Calculated properties

Formula; Case; Theory; Remark; Result
amorphous HfO2/amorphous In2O3 heterostructure; "O atom (bonded to 1 O at 1.44 Å, 2 Hf at 2.25 to 2.37 Å and 1 La at 2.47 Å; bonded to the added La; 2.4 Å into the amorphous HfO2 from the interface) at an O vacancy with 2 La in place of 2 Hf beside it (charge +2; 1.5 Å into the amorphous HfO2 from the interface) in a stack"; HSE06 ΔSCF; "atoms' shifts narrowly missed their lab check; one small model of the interface; includes a wider rearrangement of the stack"; O 1s binding energy shift with respect to the same atom without the defect 3.10 eV
amorphous Ga2O3 (a-Ga2O3); "O atom (of a hydroxyl; neighbours Ga at 1.82 Å (which has 4 O), Ga at 2.04 Å (4 O); H at 0.979 Å; 0.98 Å from the defect) at interstitial H (charge -1; as a hydroxyl; nearest metals Ga at 2.4 Å, Ga at 2.6 Å, Ga at 3.0 Å, Ga at 3.4 Å and Ga at 3.4 Å)"; r²SCAN ΔSCF; "a learned potential made the glass; metals trap two of the electrons; includes a lasting rearrangement of the glass; without the cell's charged background, about 0.2 eV higher per unit of positive charge"; ΔEB(O 1s) with respect to the pristine-film O average 1.00 eV
HfO2/SiO2 bilayer on (001) silicon; "O atom (bonded to 4 Hf at 2.06 to 2.56 Å; 1.1 Å from the defect's centre; 1.9 Å into the amorphous HfO2 from the SiO2/HfO2 interface nearest the channel's upper face) at an O vacancy (charge +2; 1.6 Å into the amorphous HfO2 from the SiO2/HfO2 interface nearest the channel's upper face) in a stack"; PBEsol ΔSCF on HSE06 geometries; "atoms' shifts narrowly missed their lab check; one small model of the interface; includes a wider rearrangement of the stack; atoms move off their sites; the defect has rebonded away from its first site; a final state kept from drawing electrons into an empty level; without the defect, a final state kept from drawing electrons into an empty level"; "O 1s binding energy shift with respect to the same atom without the defect 0.66 eV; ΔEB^initial(O 1s) vs. the same atom without the defect 0.58 eV; contribution of final-state screening to the oxygen 1s XPS shift compared with the same atom without the defect 0.08 eV"
non-crystalline In–Ga–Zn oxide with [In]:[Ga]:[Zn] = 5:1:6; O atom (neighbours Zn at 2.00 Å (which has 4 O), Zn at 2.03 Å (4 O), In at 2.18 Å (6 O), In at 2.40 Å (6 O)), pristine structure from quench run 6; r²SCAN ΔSCF; "not checked against measurements; a learned potential made the glass"; ΔEB(O 1s) with respect to the pristine-film O average -0.20 eV
amorphous GaZnO_x (Ga/Zn = 2/1); "O atom (neighbours Ga at 1.89 Å (which has 5 O), Zn at 1.91 Å (4 O), Ga at 1.92 Å (5 O); 3.2 Å from the defect) at interstitial H (charge -1; as H on metal; nearest metals Ga at 1.6 Å, Zn at 1.8 Å, Ga at 3.0 Å, Ga at 3.1 Å and Ga at 3.2 Å)"; LAK ΔSCF on r²SCAN geometries; "not checked against measurements; a learned potential made the glass; usually not the lowest form at this charge; includes a lasting rearrangement of the glass; without the cell's charged background, about 0.2 eV higher per unit of positive charge"; ΔEB(O 1s) with respect to the pristine-film O average -0.64 eV
amorphous InGaZnO4 with an amorphous SiO2 overlayer (model #2); "O atom (bonded to 1 H at 1.01 Å, 1 Ga at 1.89 Å and 1 In at 2.19 Å; bonded to the added H; 4.7 Å into the amorphous InGaZnO4 from the interface) at Al on Ga's site with added H (charge +1; 6.3 Å into the amorphous InGaZnO4 from the interface) in a stack"; PBEsol ΔSCF on HSE06 geometries; "atoms' shifts narrowly missed their lab check; one small model of the interface; includes a wider rearrangement of the stack"; "O 1s core-level shift with respect to the mean binding energy in the interior of a-InGaZnO4 without the defect 1.20 eV; O 1s ΔBE (initial-state part, ref. mean BE inside a-InGaZnO4 without the defect) 0.68 eV; final-state term in ΔEB(O 1s), taking the interior mean of the defect-free amorphous InGaZnO4 as zero 0.52 eV"
amorphous HfO2/amorphous Al2O3 heterostructure; "O atom (bonded to 1 Al at 1.80 Å and 3 Hf at 2.21 to 2.33 Å; 2.6 Å from the defect's centre; 1.5 Å into the amorphous HfO2 from the interface) at interstitial H (charge -1; 0.1 Å into the amorphous HfO2 from the interface) in a stack"; PBEsol ΔSCF on HSE06 geometries; "atoms' shifts narrowly missed their lab check; one small model of the interface; includes a wider rearrangement of the stack"; "O 1s core-level shift with respect to the mean binding energy in the interior of a-HfO2 without the defect 0.31 eV; O 1s ΔBE (initial-state part, ref. mean BE inside a-HfO2 without the defect) -0.01 eV; final-state term in ΔEB(O 1s), taking the interior mean of the defect-free amorphous HfO2 as zero 0.32 eV"
fluorinated monoclinic HfO2(001) surface with 7.6 bridging F atoms per nm²; "O atom (in C6H15O3Si; bonded to C and Si; one of 2 alike) of reacted Si(OEt)4 (split into C6H15O3Si (on Hf and O) and C2H5O (on Hf)), adsorbed at an areal density of 0.95/nm²"; HSE06 ΔSCF on r²SCAN+rVV10 geometries; "not checked against measurements; one of several forms of this termination; the surface is metastable, as it has a lower form; other products may be lower"; O 1s core-level shift relative to O bonded to C and Si in gas-phase TEOS 0.40 eV
c-indium sesquioxide; oxygen interstitial adjacent to titanium at the indium position (O(i)–Ti(In)), charge -1, on the In site with 6 O at 2.13 to 2.23 Å, atom: O with 1 Ti at 1.81 Å and 2 In at 2.14 to 2.22 Å, part of the defect; r²SCAN ΔSCF; such values missed their lab check; "change in oxygen 1s binding energy from its perfect-crystal value -1.15 eV; initial-state O 1s binding-energy shift with respect to the pristine crystal -1.10 eV; final-state relaxation contribution to the O 1s BE shift from the perfect-lattice value -0.05 eV"
non-crystalline In–Ga–Zn oxide with [In]:[Ga]:[Zn] = 3:1:1; "O atom (neighbours In at 2.04 Å (which has 5 O), In at 2.08 Å (5 O), In at 2.11 Å (5 O); 2.85 Å from the defect) at an O vacancy with one H 3.6 Å away (charge -1; as H on metal; the missing O was bonded to 2 In and 1 Zn; the metals nearest to the vacant site are In at 1.6 Å, In at 2.1 Å, In at 2.2 Å, Zn at 2.6 Å and Zn at 3.1 Å)"; LAK ΔSCF on r²SCAN geometries; "not checked against measurements; a learned potential made the glass; it may ionize in a larger cell; metals trap two of the electrons, and in HSE06 such forms are almost never as stable as charge +1; without the cell's charged background, about 0.2 eV higher per unit of positive charge"; ΔEB(O 1s) with respect to the pristine-film O average -0.24 eV
Hf0.5Zr0.5O2/SiO2 on Si(001); "O atom (bonded to 1 Si at 1.61 Å and 1 Zr at 1.98 Å with an angle of 145°; 4.9 Å from the defect's centre; 0.4 Å into the amorphous SiO2 from the SiO2/Hf0.5Zr0.5O2 interface nearest the channel's lower face) at interstitial H (charge -1; 2.2 Å into the amorphous SiO2 from the SiO2/Hf0.5Zr0.5O2 interface nearest the channel's lower face) in a stack"; r²SCAN ΔSCF on HSE06 geometries; "atoms' shifts narrowly missed their lab check; one small model of the interface"; O 1s binding energy shift with respect to the same atom without the defect -0.17 eV
non-crystalline In–Ga–Zn oxide with [In]:[Ga]:[Zn] = 1:1:2; "O atom (neighbours Zn at 1.88 Å (which has 3 O), Zn at 1.99 Å (4 O), In at 2.25 Å (6 O), In at 2.53 Å (5 O); 2.4 Å from the defect) at an O vacancy (charge +2; the missing O was bonded to 1 Ga and 3 Zn; nearest metals Zn at 2.1 Å, Zn at 2.3 Å, Ga at 2.9 Å, Zn at 2.9 Å and Zn at 3.4 Å)"; HSE06 ΔSCF on r²SCAN geometries; "not checked against measurements; a learned potential made the glass; without the cell's charged background, about 0.2 eV higher per unit of positive charge"; ΔEB(O 1s) with respect to the pristine-film O average 0.54 eV